A Cl(i) center in LuAl3 (space group Pm-3m) was studied in r²SCAN (remark: a host atom left its site as it relaxed), where its defect relaxation volume (216-site supercell) equals 32.6 Å³ and its minimum interatomic distance between the defect atom and Al equals 2.76 Å.
Within r²SCAN, the O(i)–F(i) center in 4H-silicon carbide (lowest-energy configuration for each charge state) (remark: not checked against measurements) is found to have a ΔV_rel (q = -1, E_F = E_V) of 16.7 Å³, a relaxation volume ΔV_rel of the -1 charge state, Fermi energy at the conduction band edge of 16.3 Å³, a biaxial strain coefficient of the formation energy ((001) plane, tensile strain positive) in charge state -1, Fermi energy at the valence-band maximum of -174 meV/%, a minimum ∂E_form/∂ε over orientations, uniaxial tension along [100] with lateral relaxation, charge state -1, Fermi level at E_v of -86 meV/% and a maximum strain derivative of the defect formation energy over orientations, uniaxial tension along [100], charge state -1, Fermi level at the VBM of -38 meV/%.
A Sn(Mo) center in molybdenum was studied in RPBE (remark: the same calculation in PBEsol missed its lab check), where its relaxation volume equals 4.3 Å³, its rate of change of formation energy with (110) in-plane biaxial tensile strain equals -75 meV/% and its formation energy change per unit tensile strain under [100] uniaxial stress equals -33 meV/%.
Within r²SCAN, a He(i) center in copper (space group Fm-3m) (most stable position, He coordination: 4 Cu) (remark: rough, from a coarse k-mesh) is found to have a relaxation volume of 11.3 Å³.
Within RPBE, a Sc(Ni) center in nickel (remark: this method missed its lab check) is found to have a relaxation volume of 7.9 Å³, a rate of change of formation energy with (111) in-plane biaxial tensile strain of -125 meV/% and a formation energy change per unit tensile strain under [100] uniaxial stress of -25 meV/%.
Within HSE06, an Ag(i) center in low quartz (silica) (lowest-energy configuration for each charge state) (remark: a doubtful state; not checked against measurements) is found to have a ΔV_rel (q = -1, E_F = E_V) of 51.0 Å³, a relaxation volume ΔV_rel of the -1 charge state, Fermi energy at the conduction band edge of 34.2 Å³, a biaxial strain coefficient of the formation energy ((001) plane, tensile strain positive) in charge state -1, Fermi energy at the valence-band maximum of -190 meV/%, a minimum ∂E_form/∂ε over orientations, uniaxial tension along [100] with lateral relaxation, charge state -1, Fermi level at E_v of -129 meV/% and a maximum strain derivative of the defect formation energy over orientations, uniaxial tension along [100], charge state -1, Fermi level at the VBM of -36 meV/%.
Within DD-r2SCAN, the Ti(Ga)–C(O) center in beta-gallium oxide (space group C2/m) (lowest-energy configuration for each charge state) (remark: not checked against measurements) is found to have a ΔV_rel (q = -1, E_F = E_V) of 9.6 Å³, a relaxation volume ΔV_rel of the -1 charge state, Fermi energy at the conduction band edge of 2.4 Å³, a biaxial strain coefficient of the formation energy ((001) plane, tensile strain positive) in charge state -1, Fermi energy at the valence-band maximum of -171 meV/% and a first derivative of the defect formation energy with respect to tensile strain, [100] uniaxial stress, q = -1, Fermi level pinned at the top of the valence band of -49 meV/%.
Within DD-r2SCAN, a Mo(Al) center in aluminum nitride (lowest-energy configuration for each charge state) (remark: the spin is unsure; not checked against measurements) is found to have a relaxation volume in charge state 0 of 5.8 Å³, a rate of change of formation energy with (001) in-plane biaxial tensile strain at charge 0 of -211 meV/%, a strain derivative of the defect formation energy for uniaxial stress along [100] (tensile strain positive), charge state 0, minimum over defect orientations of -88 meV/% and a strain derivative of the defect formation energy for uniaxial stress along [100] (tensile strain positive), charge state 0, maximum over defect orientations of -69 meV/%.